At the DFT (PBEsol) level, a (100)-oriented tetragonal CoAgAl<sub>2</sub> surface in I-4m2, no. 119 (slab thickness = 7.3 Å) shows a surface energy γ of 1.71 J/m².

According to DFT (PBEsol), a (110)-oriented tetragonal IrAu<sub>8</sub> surface in I4/mmm, no. 139 (slab thickness = 18.2 Å) has a surface energy γ of 1.22 J/m².